Cu impurity at the (101̄2) symmetric tilt boundary with [12̄10] tilt axis in hexagonal close-packed Ru (0.69 nm² per solute atom) was studied in PBEsol (remark: only its sign in r2SCAN was checked against measurements), where its solute-induced change in the work of separation per solute atom in the Rice-Wang model, lowest-energy site on either fracture surface (negative = embrittling) equals -0.76 eV.
Within RPBE, N at the Σ3 (112)[11̄0] symmetric tilt grain boundary of bcc Mo (0.73 nm² per solute atom) (remark: only its sign in r2SCAN was checked against measurements) is found to have a solute-induced change in the work of separation per solute atom in the Rice-Wang model, lowest-energy site on either fracture surface (negative = embrittling) of -0.75 eV.
Mn at the Σ13 (320)[001] symmetric tilt grain boundary in fcc Cu (one solute atom per 0.69 nm²) was studied in PBEsol (remark: only its sign in r2SCAN was checked against measurements), where its solute-induced change in the work of separation per solute atom in the Rice-Wang model, lowest-energy site on either fracture surface (negative = embrittling) equals 0.31 eV.